clean TiN(100), reaction Ru(tmm)(CO)3 → Ru(tmm)(CO)2* + CO* (Ru(tmm)(CO)3 = tricarbonyl(trimethylenemethane)ruthenium) at a full inhibitor layer of 1,2-ethanedithiol (bound by ethanedithiol → C2H5S2* + ½ H2; 3.4 per nm²), cell footprint 1.78 nm² | r2SCAN+rVV10 (remark: not checked against measurements; an unconfirmed saddle; its electronic state is in doubt; the reference layer relaxed to a lower form) | activation energy Ea referenced to the adsorbed state 1.77 eV
non-crystalline InGaZnO4 with 6.9 surface OH groups per square nanometer, reaction O-H* + HfCp(NMe2)3 → O-Hf(C5H5)(NMe2)2* + HNMe2 (HfCp(NMe2)3 = (cyclopentadienyl)tris(dimethylamido)hafnium), cell footprint 1.16 nm² | rev-vdW-DF2//r2SCAN+rVV10 (remark: r2SCAN+rVV10 missed its lab check on barriers; a lower path may exist; one patch of a glass that a learned potential made; the slab has a lower form) | activation energy Ea referenced to the adsorbed state 1.05 eV | ΔETS (vs. separated reactants) -1.08 eV
amorphous HfO2 with 6.7 OH per nm², carrying the product of O-H* + Ru(dmpd)2 → O-Ru(dmpd)* + Hdmpd, reaction Ru(dmpd)* + H2 → RuH(dmpd)* + H* (with that H on an atom that held the fragment), 1.19 nm² cell | HSE06-D3(BJ)//r2SCAN+rVV10 (remark: not checked against measurements; one patch of a glass that a learned potential made; the precursor's own reaction is doubtful) | activation energy Ea referenced to the adsorbed state 0.85 eV | ΔETS (vs. separated reactants) 0.48 eV
2×1 reconstruction of Si(100) with one NH2 and one H coadsorbed on each dimer and NH2 at the same end of every dimer in a row, reaction N-H* + MoCl5 → N-MoCl4* + HCl, cell footprint 1.18 nm² | r2SCAN+rVV10 (remark: this method missed its lab check on barriers; a higher saddle may lie on the way; includes a rearrangement of the surface; the adsorbed molecule has a nearly broken bond; the saddle covers only part of the step; the saddle may be that of another motion) | activation energy Ea referenced to the adsorbed state 1.11 eV
amorphous SiO2 with a methylated surface, used as a model of SiOCH, having 2.8 Si-CH3 and 1.4 OH per square nanometer, reaction O-H* + NiCp2 → O-Ni(C5H5)* + CpH (NiCp2 = bis(cyclopentadienyl)nickel), cell footprint 1.45 nm² | rev-vdW-DF2//r2SCAN+rVV10 (remark: r2SCAN+rVV10 missed its lab check on barriers; one patch of a glass that a learned potential made; the slab may have a lower form) | activation energy Ea referenced to the adsorbed state 0.88 eV | ΔETS (vs. separated reactants) 0.33 eV
amorphous Ta2O5 with 4.7 OH per nm², carrying the product of O-H* + MoOF4 → O-MoOF3* + HF, reaction MoOF3* + H2 → MoHF3(OH)*, cell footprint 1.27 nm² | HSE06-D3(BJ)//r2SCAN+rVV10 (remark: not checked against measurements; one patch of a glass that a learned potential made; the precursor's own reaction is doubtful; the slab has a lower form) | activation energy Ea referenced to the adsorbed state 2.47 eV | ΔETS (vs. separated reactants) 2.40 eV | reaction energy with the products still adsorbed, referenced to the separated reactants 1.10 eV
clean RuO2(110), reaction HfCl4 → HfCl3* + Cl*, cell footprint 1.18 nm² | rev-vdW-DF2//r2SCAN+rVV10 (remark: r2SCAN+rVV10 missed its lab check on barriers; its electronic state is in doubt; r2SCAN+rVV10's magnetism here may be an artefact) | activation energy Ea referenced to the adsorbed state 0.09 eV | ΔETS (vs. separated reactants) -2.98 eV
bare Ru(10-10), reaction Ru(EtCp)2 → Ru(EtCp)* + EtCp* (Ru(EtCp)2 = bis(ethylcyclopentadienyl)ruthenium), 0.92 nm² cell | RPBE//r2SCAN+rVV10 (remark: r2SCAN+rVV10 missed its lab check on barriers; a higher saddle may lie on the way; crowded by its periodic images; its electronic state is in doubt; r2SCAN+rVV10's magnetism here may be an artefact; the adsorbed molecule has a nearly broken bond; the saddle may be that of another motion) | activation energy Ea referenced to the adsorbed state 0.48 eV
H-terminated Si0.5Ge0.5(100)-(2×1) (one H per dimer atom), reaction Ge-H* + MoF6 → Ge-F* + MoHF5, cell footprint 1.22 nm² | HSE06-D3(BJ)//r2SCAN+rVV10 (remark: r2SCAN+rVV10 missed its lab check on barriers; a higher saddle may lie on the way; an electron probably moves on adsorption; its electronic state is in doubt; one random arrangement of the alloy; the path was followed in a higher electronic state) | activation energy Ea referenced to the adsorbed state 0.94 eV
bare W(110), reaction MoCl5 → MoCl4* + Cl* at a full inhibitor layer of imidazole (bound by imidazole → C3H3N2* + ½ H2; 6.1 per nm²), 1.48 nm² cell | r2SCAN+rVV10 (remark: not checked against measurements; the adsorbed precursor is ionized, so this holds only at about one per cell; the inhibitors move aside, over an unknown barrier) | activation energy Ea referenced to the adsorbed state 1.16 eV
amorphous Al2O3 slab terminated by 7.2 F per nm², reaction Mo(PhEt)2 → Mo(PhEt)* + PhEt (Mo(PhEt)2 = bis(ethylbenzene)molybdenum), cell footprint 2.22 nm² | rev-vdW-DF2//r2SCAN+rVV10 (remark: r2SCAN+rVV10 missed its lab check on barriers; a higher saddle may lie on the way; a lower path may exist; one patch of a glass that a learned potential made; the saddle covers only part of the step; the slab has a lower form) | activation energy Ea referenced to the adsorbed state 2.23 eV
bare NiSi(010), in the setting Pnma, whose b is the shortest axis, reaction Hf(NEtMe)4 → HfC9H24N3* + C3H8N* (Hf(NEtMe)4 = tetrakis(ethylmethylamido)hafnium), 2.26 nm² cell | r2SCAN+rVV10 (remark: this method missed its lab check on barriers; the slab has a lower form) | activation energy Ea referenced to the adsorbed state 0.27 eV | ΔETS (vs. separated reactants) -2.94 eV
amorphous Si3N4 surface with 4.3 NH2 nm⁻² and 4.3 NH nm⁻², reaction N-H* + Ni(dmap)2 → N-Ni(dmap)* + Hdmap (Ni(dmap)2 = bis(1-dimethylamino-2-propoxo)nickel), cell footprint 2.33 nm² | rev-vdW-DF2//r2SCAN+rVV10 (remark: r2SCAN+rVV10 missed its lab check on barriers; a lower, reacted state exists; a structure isn't fully relaxed; its edge-sharing tetrahedra may be unusually reactive; its electronic state is in doubt; one patch of a glass that a learned potential made; the slab has a lower form) | activation energy Ea referenced to the adsorbed state 1.18 eV
GaN(0001), with OH on three in four of the top Ga atoms and H2O on the rest, reaction O-H* + MoO2Cl2 → O-MoOCl2(OH)*, 1.05 nm² cell | optB88-vdW//r2SCAN+rVV10 (remark: r2SCAN+rVV10 missed its lab check on barriers; includes a rearrangement of the surface; other bonds change too; the polar slab has an unscreened field; the slab has a lower form) | activation energy Ea referenced to the adsorbed state 0.67 eV
H-terminated Ge(100)-(2×1), one H per surface dimer atom, reaction Ge-H* + PH2(tBu) → Ge-tBu* + PH3 (PH2(tBu) = (tert-butyl)phosphine), cell footprint 1.28 nm² | optB88-vdW//r2SCAN+rVV10 (remark: r2SCAN+rVV10 missed its lab check on barriers; from a constrained structure, not a true saddle) | activation energy Ea referenced to the adsorbed state 1.91 eV | ΔETS (vs. separated reactants) 1.47 eV
4H-SiC(0001) with 1 ML of H (one atop each surface Si), reaction Si-H* + Ru(PhEt)(Et-chd) → Si-Ru(Et-chd)(PhEt·H)* (Ru(PhEt)(Et-chd) = (1-ethyl-1,4-cyclohexadiene)(ethylbenzene)ruthenium), cell footprint 0.98 nm² | optB88-vdW//r2SCAN+rVV10 (remark: r2SCAN+rVV10 missed its lab check on barriers; a higher saddle may lie on the way; a lower path may exist; crowded by its periodic images; on the hexagonally stacked one of this polytype's two terraces) | activation energy Ea referenced to the adsorbed state 2.52 eV